With r2SCAN, we obtain for orthorhombic AlV (Cmmm, #65) a formation energy of -0.31 eV atom⁻¹.